## Ca2Rh3AlSi4 [No. 115], neutral Rh vacancy (5-fold site), 30-atom supercell, referenced to the pure elements
hybrid DFT (HSE06) results
remark: doubtful: it includes the strain energy of another functional's geometry
formation energy: 2.4 eV